First-principles data

sapphire (Al2O3), As_O, charge -1, atom: O with 4 Al at 1.78 to 2.20 Å, 2.8 Å from the defect / PBEsol ΔSCF on r2SCAN geometries (remark: such values missed their lab check) / change in oxygen 1s binding energy from its perfect-crystal value -1.15 eV
amorphous In-Ga-Zn oxide (In:Ga:Zn = 10:1:1), O atom (neighbours In at 2.08 Å (which has 4 O), Zn at 2.09 Å (5 O), In at 2.11 Å (5 O), In at 2.52 Å (6 O)), defect-free, quenched sample 3 / LAK ΔSCF on r2SCAN geometries (remark: not checked against measurements; a learned potential made the glass) / core-electron binding energy shift ΔCEBE of O 1s from the O mean in the defect-free film 0.04 eV
sinoite (Si2N2O), P_Si–H_i pair, charge 0, atom: O with 1 P at 1.61 Å and 1 Si at 1.65 Å, 1.6 Å from the defect / HSE06 ΔSCF on r2SCAN geometries (remark: such values missed their lab check) / change in oxygen 1s binding energy from its perfect-crystal value 0.17 eV
amorphous ZrO2/amorphous Al2O3 heterostructure, O atom (bonded to 2 Al at 1.75 to 2.05 Å and 1 Zr at 2.00 Å; 2.5 Å from the defect's centre; 0.5 Å into the amorphous Al2O3 from the interface) at an O vacancy (charge 0; 0.6 Å into the amorphous ZrO2 from the interface) in a stack / PBEsol ΔSCF on HSE06 geometries (remark: atoms' shifts narrowly missed their lab check; one small model of the interface) / O 1s binding energy shift with respect to the same atom without the defect 0.02 eV / O 1s core-level shift in the initial-state approximation, with respect to the same atom in the absence of the defect 0.27 eV / final-state component of the O 1s CLS vs. the same atom in the defect-free cell -0.25 eV
a-InGaZnO4 cooled at a rate of 270 × 10¹² K/s, O atom (neighbours Ga at 1.87 Å (which has 4 O), In at 2.15 Å (4 O), In at 2.15 Å (5 O); 2.56 Å from the defect) at an O vacancy holding two H (charge 0; as two H on metals; the missing O was bonded to 2 In, 1 Ga and 1 Zn; nearest metals Ga at 1.8 Å, In at 2.2 Å, In at 2.3 Å, Zn at 2.3 Å and In at 3.6 Å) / HSE06 ΔSCF on r2SCAN geometries (remark: not checked against measurements; a learned potential made the glass) / core-electron binding energy shift ΔCEBE of O 1s from the O mean in the defect-free film 0.50 eV
HfO2/GaN(0001), O atom (bonded to 3 Hf at 2.04 to 2.16 Å; 5.2 Å into the amorphous HfO2 from the interface at the N face (000-1) of GaN) in a stack / PBEsol ΔSCF on HSE06 geometries (remark: atoms' shifts narrowly missed their lab check; one small model of the interface) / O 1s core-electron binding energy shift (ΔCEBE), with the a-HfO2 interior average set to zero -0.40 eV / O 1s XPS shift (initial-state part, referenced to the average peak position inside the amorphous HfO2 film) -0.38 eV / final-state contribution to the O 1s core-level shift relative to the mean line inside the amorphous HfO2 -0.02 eV
layer of (001)-oriented m-HfO2 with an amorphous SiO2 underlayer, O atom (bonded to 1 Si at 1.65 Å and 2 Hf at 2.11 to 2.27 Å; 2.4 Å from the defect's centre; 0.1 Å into the amorphous SiO2 from the interface) at an O vacancy (charge 0; 0.5 Å into the monoclinic HfO2 from the interface) in a stack / HSE06 ΔSCF (remark: atoms' shifts narrowly missed their lab check; one small model of the interface; includes this model's interface dipole) / O 1s core-level shift relative to the mean binding energy inside the defect-free monoclinic HfO2 0.93 eV
a-In–Ga–Zn–O with cation ratio In:Ga:Zn = 3:1:1, O atom (neighbours Ga at 1.87 Å (which has 4 O), In at 2.20 Å (5 O), In at 2.26 Å (3 O), In at 2.43 Å (6 O); 3.08 Å from the defect) at an O vacancy (charge 0; the missing O was bonded to 2 In and 1 Zn; nearest metals In at 1.3 Å, In at 2.2 Å, Zn at 2.8 Å, Ga at 3.2 Å and In at 3.5 Å) / LAK ΔSCF on r2SCAN geometries (remark: not checked against measurements; a learned potential made the glass; includes a lasting rearrangement of the glass) / core-electron binding energy shift ΔCEBE of O 1s from the O mean in the defect-free film 0.56 eV
amorphous Ga-Zn oxide (Ga:Zn = 1:2), O atom (neighbours Zn at 1.87 Å (which has 4 O), Zn at 1.88 Å (4 O), Zn at 1.93 Å (4 O); 2.84 Å from the defect) at an O vacancy holding one H (charge -1; as H on metal; the missing O was bonded to 4 Zn; nearest metals Zn at 1.6 Å, Zn at 1.8 Å, Zn at 1.9 Å, Zn at 2.1 Å and Zn at 2.9 Å) / r2SCAN ΔSCF (remark: not checked against measurements; a learned potential made the glass; it may ionize in a larger cell; metals trap two of the electrons, and in HSE06 such forms are almost never as stable as charge +1; without the cell's charged background, about 0.2 eV higher per unit of positive charge) / core-electron binding energy shift ΔCEBE of O 1s from the O mean in the defect-free film -0.80 eV
monoclinic HfO2, Ag_Hf, charge -3, atom: O with 2 Hf at 1.94 to 2.02 Å and 1 Ag at 2.25 Å, 2.3 Å from the defect / HSE06 ΔSCF on r2SCAN geometries (remark: such values missed their lab check) / O 1s core-level shift relative to the same site in the perfect crystal -1.40 eV / O 1s binding energy minus its site-averaged value in the defect-free lattice -1.66 eV
Si2N2O/Si(001) interface, O atom (bonded to 2 Si at 1.64 Å with an angle of 131°; 0.6 Å into the amorphous Si2N2O from the interface) in a stack / r2SCAN ΔSCF on HSE06 geometries (remark: atoms' shifts narrowly missed their lab check; one small model of the interface) / O 1s core-electron binding energy shift (ΔCEBE), with the a-Si2N2O interior average set to zero -0.31 eV
a-HfO2/1L-MoS2 heterostructure, O atom (bonded to 4 Hf at 2.06 to 2.44 Å; 4.2 Å from the defect's centre; 4.0 Å into the amorphous HfO2 from the interface) at an O vacancy (charge +2; 6.1 Å into the amorphous HfO2 from the interface) in a stack / r2SCAN ΔSCF on HSE06+D3(BJ) geometries (remark: atoms' shifts narrowly missed their lab check; one small model of the interface; includes a wider rearrangement of the stack) / O 1s binding energy shift with respect to the same atom without the defect 0.86 eV
Al2O3 on Al0.25Ga0.75N(0001), O atom (bonded to 2 Al at 1.69 to 1.73 Å with an angle of 120°; 3.4 Å from the defect's centre; 4.9 Å into the amorphous Al2O3 from the interface at the Ga face (0001) of Al0.25Ga0.75N) at an O vacancy (charge 0; 3.9 Å into the amorphous Al2O3 from the interface at the N face (000-1) of Al0.25Ga0.75N) in a stack / HSE06 ΔSCF (remark: atoms' shifts narrowly missed their lab check; one small model of the interface; the glass has partly ordered) / O 1s binding energy shift with respect to the same atom without the defect -0.04 eV
quartz (SiO2) in P3_221, N_i, charge -1, atom: O with 1 N at 1.46 Å and 1 Si at 1.83 Å, part of the defect / PBEsol ΔSCF on r2SCAN geometries (remark: such values missed their lab check) / change in oxygen 1s binding energy from its perfect-crystal value -2.03 eV
(2×1)-reconstructed Si(100) surface with one Si–OH and one Si–H per dimer, all Si–OH on the same side of the row, O atom (bonded to C and Al; accepting an H bond from O) of intact adsorbed AlMe2(OiPr), at a coverage of 0.85/nm² / PBEsol ΔSCF on r2SCAN+rVV10 geometries (remark: not checked against measurements) / O 1s BE shift (ref. O bound to C and Al in DMAI vapor) -1.46 eV
wurtzite ZnO in P6_3mc, Cu_Zn–F_O pair, charge 0, atom: O with 3 Zn at 1.93 to 1.94 Å and 1 Cu at 2.18 Å, 2.2 Å from the defect / r2SCAN ΔSCF (remark: such values missed their lab check) / change in oxygen 1s binding energy from its perfect-crystal value -0.62 eV / initial-state component of the oxygen 1s XPS chemical shift, referenced to the defect-free host -0.48 eV / screening contribution to the O 1s binding-energy shift with respect to the pristine crystal -0.14 eV
HfO2/SiO2 on Si0.75Ge0.25(001) strained to Si, O atom (bonded to 2 Si at 1.65 to 1.66 Å with an angle of 148°; 1.7 Å from the defect's centre; 0.1 Å into the Si0.75Ge0.25 from the Si0.75Ge0.25/SiO2 interface at the channel's upper face) at a Si dangling bond (backed by one Ge, one O and one Si) (charge 0; spin moment 1 μB; 0.6 Å into the Si0.75Ge0.25 from the Si0.75Ge0.25/SiO2 interface at the channel's upper face) in a stack / PBEsol ΔSCF on HSE06 geometries (remark: atoms' shifts narrowly missed their lab check; one small model of the interface; the alloy is an ordered stand-in; the mean of any spin-split line; includes this model's interface dipole) / O 1s XPS chemical shift from the mean line inside the amorphous SiO2 on the top face of the channel in the defect-free stack -1.14 eV
Si-terminated bare CoSi2(111) surface (outermost trilayer Si-Co-Si), O atom (in C4CoO4; bonded to C, and to Si of the surface) of reacted Co2(CO)8 (split into 2 × C4CoO4 (on Co and Si)), at a coverage of 0.91/nm² / PBEsol ΔSCF on r2SCAN+rVV10 geometries (remark: not checked against measurements; other products may be lower) / O 1s core-electron binding energy (CEBE) shift, with the work function of the surface without adsorbate added, vs. the mean CEBE of the inequivalent O atoms attached to C in an isolated Co2(CO)8 molecule -2.32 eV
ordered Hf0.5Zr0.5O2 in Pc, Au_Hf, polar orthorhombic phase, Hf and Zr in alternate (001) planes, charge -1, atom: O with 1 Au at 2.00 Å, 1 Hf at 2.14 Å and 1 Zr at 2.18 Å, 2.0 Å from the defect / HSE06 ΔSCF on r2SCAN geometries (remark: such values missed their lab check) / O 1s core-level shift relative to the same site in the perfect crystal 0.13 eV / O 1s binding energy minus its site-averaged value in the defect-free lattice -0.11 eV
amorphous Ga2O3, O atom (neighbours Ga at 1.87 Å (which has 3 O), Ga at 1.87 Å (4 O), Ga at 1.94 Å (5 O); 2.42 Å from the defect) at an O vacancy (charge 0; the missing O was bonded to 3 Ga; nearest metals Ga at 1.3 Å, Ga at 1.7 Å, Ga at 3.0 Å, Ga at 3.2 Å and Ga at 3.3 Å) / r2SCAN ΔSCF (remark: not checked against measurements; a learned potential made the glass; includes a lasting rearrangement of the glass) / core-electron binding energy shift ΔCEBE of O 1s from the O mean in the defect-free film 0.48 eV
a-In–Ga–Zn–O with cation ratio In:Ga:Zn = 4:1:1, O atom (neighbours Ga at 1.86 Å (which has 4 O), Ga at 1.90 Å (4 O), In at 2.19 Å (5 O); 2.61 Å from the defect) at interstitial H (charge -1; as H on metal; nearest metals Zn at 1.7 Å, Ga at 1.7 Å, Zn at 2.3 Å, Zn at 2.7 Å and Ga at 3.1 Å) / HSE06 ΔSCF on r2SCAN geometries (remark: not checked against measurements; a learned potential made the glass; usually not the lowest form at this charge; without the cell's charged background, about 0.2 eV higher per unit of positive charge) / core-electron binding energy shift ΔCEBE of O 1s from the O mean in the defect-free film 0.34 eV
structural model 2 of SiO2 on (001)-oriented Si, O atom (bonded to 2 Si at 1.62 to 1.64 Å with an angle of 145°; 4.3 Å from the defect's centre; 0.9 Å into the amorphous SiO2 from the interface) at an O vacancy (charge 0; 0.9 Å into the Si from the interface) in a stack / r2SCAN ΔSCF on HSE06 geometries (remark: atoms' shifts narrowly missed their lab check; one small model of the interface) / O 1s binding energy shift relative to the average inside the defect-free amorphous SiO2 -0.46 eV
a-In–Ga–Zn–O with cation ratio In:Ga:Zn = 1:3:2, O atom (neighbours Ga at 1.83 Å (which has 3 O), Ga at 1.94 Å (4 O), Zn at 2.07 Å (4 O); 1.97 Å from the defect) at an O vacancy holding one H (charge +1; as H on metal; the missing O was bonded to 3 Ga; nearest metals Ga at 1.7 Å, Ga at 1.9 Å, Ga at 2.0 Å, Zn at 3.5 Å and Zn at 3.5 Å) / LAK ΔSCF on r2SCAN geometries (remark: not checked against measurements; a learned potential made the glass; without the cell's charged background, about 0.2 eV higher per unit of positive charge) / core-electron binding energy shift ΔCEBE of O 1s from the O mean in the defect-free film 0.20 eV
amorphous SiO2/amorphous InGaZnO4 heterostructure, O atom (bonded to 2 Si at 1.63 Å with an angle of 131°; 4.9 Å from the defect's centre; 5.5 Å into the amorphous SiO2 from the interface) at an O vacancy (charge 0; 3.0 Å into the amorphous SiO2 from the interface) in a stack / PBEsol ΔSCF on HSE06 geometries (remark: atoms' shifts narrowly missed their lab check; one small model of the interface) / O 1s binding energy shift with respect to the same atom without the defect -0.04 eV / O 1s core-level shift in the initial-state approximation, with respect to the same atom in the absence of the defect -0.04 eV / final-state component of the O 1s CLS vs. the same atom in the defect-free cell 0.00 eV
clean Ru(0001) surface, O atom (bonded to H and S) of intact adsorbed MeSO3H, at a coverage of 0.99/nm² / RPBE ΔSCF on r2SCAN+rVV10 geometries (remark: not checked against measurements; at best metastable, as a reacted form is lower) / core-level O 1s binding-energy shift (relative to O bonded to H and S in gaseous MeSO3H, after adding the adsorbate-free surface's work function) -1.76 eV
clean Mo(110) surface, O atom (in CO; bonded to C, and to Mo of the surface) of reacted CO2 (split into O (on Mo) and CO (on Mo)), at a coverage of 0.89/nm² / PBEsol ΔSCF on r2SCAN+rVV10 geometries (remark: not checked against measurements; other products may be lower) / O 1s binding energy shift relative to O bonded to C in gas-phase CO2 (work function of the adsorbate-free surface added) -5.52 eV
a-In–Ga–Zn–O with cation ratio In:Ga:Zn = 1:1:2, O atom (neighbours Ga at 1.87 Å (which has 4 O), Zn at 1.96 Å (4 O), Zn at 1.99 Å (4 O), Zn at 2.12 Å (4 O); 3.94 Å from the defect) at an O vacancy (charge +2; the missing O was bonded to 2 In and 2 Zn; nearest metals In at 2.0 Å, Zn at 2.4 Å, In at 2.5 Å, Zn at 3.2 Å and Zn at 3.3 Å) / LAK ΔSCF on r2SCAN geometries (remark: not checked against measurements; a learned potential made the glass; includes a lasting rearrangement of the glass; without the cell's charged background, about 0.2 eV higher per unit of positive charge) / core-electron binding energy shift ΔCEBE of O 1s from the O mean in the defect-free film 0.83 eV
a-In–Ga–Zn–O with cation ratio In:Ga:Zn = 2:1:3, O atom (neighbours Zn at 2.02 Å (which has 4 O), Zn at 2.04 Å (4 O), In at 2.12 Å (5 O), Zn at 2.21 Å (5 O); 2.69 Å from the defect) at an O vacancy (charge +2; the missing O was bonded to 2 In and 1 Zn; nearest metals Zn at 2.1 Å, In at 2.2 Å, In at 2.3 Å, In at 3.3 Å and Zn at 3.5 Å) / HSE06 ΔSCF on r2SCAN geometries (remark: not checked against measurements; a learned potential made the glass; without the cell's charged background, about 0.2 eV higher per unit of positive charge) / core-electron binding energy shift ΔCEBE of O 1s from the O mean in the defect-free film 0.04 eV
nitrided SiO2 on the polar faces of 4H-SiC, added O atom (bonded to 1 C at 1.37 Å and 1 Si at 1.58 Å with an angle of 143°; 0.5 Å into the 4H-SiC from the interface at the C face (000-1) of 4H-SiC) at interstitial O (charge 0; 0.5 Å into the 4H-SiC from the interface at the C face (000-1) of 4H-SiC) in a stack / PBEsol ΔSCF on HSE06 geometries (remark: atoms' shifts narrowly missed their lab check; one small model of the interface; a lower structure may be missing; includes this model's interface dipole) / O 1s binding energy shift relative to the average inside the defect-free amorphous SiO2 -0.22 eV / oxygen 1s chemical shift excluding final-state screening, referred to the average photoemission line inside the amorphous SiO2 film without the defect 0.61 eV / final-state relaxation component of the oxygen 1s photoemission shift from the average line inside the amorphous SiO2 before the defect is introduced -0.83 eV
amorphous form of In2O3, O atom (of those within 4 Å) whose 1s level changes most at an O vacancy holding two H (charge 0) / HSE06 ΔSCF on r2SCAN geometries (remark: not checked against measurements; a learned potential made the glass; some sites aren't minima in HSE06; some sites include a lasting rearrangement of the glass) / O 1s BE shift vs. the defect-free film's O mean (average of 4 sites) -0.07 eV / lowest O 1s core-level shift among 4 sites, relative to the mean O 1s binding energy of the defect-free film -0.35 eV / highest O 1s core-level shift among 4 sites, relative to the mean O 1s binding energy of the defect-free film 0.25 eV / 1σ scatter in ΔE_B(O 1s) over 4 sites 0.25 eV
clean Ir(111) surface, O atom (in OS; bonded to S, and to Ir of the surface) of reacted SOCl2 (split into OS (on Ir) and 2 × Cl (on Ir)), at a coverage of 0.98/nm² / PBEsol ΔSCF on r2SCAN+rVV10 geometries (remark: not checked against measurements; other products may be lower) / O 1s binding energy shift relative to O bonded to S in gas-phase SOCl2 (work function of the adsorbate-free surface added) -3.25 eV
Al2O3-covered, arsenic-terminated In0.5Ga0.5As(001), O atom (bonded to 4 Al at 1.84 to 2.19 Å; 1.8 Å into the amorphous Al2O3 from the interface) in a stack / r2SCAN ΔSCF on HSE06 geometries (remark: atoms' shifts narrowly missed their lab check; one small model of the interface; the alloy is an ordered stand-in) / O 1s core-electron binding energy shift (ΔCEBE), with the a-Al2O3 interior average set to zero 0.29 eV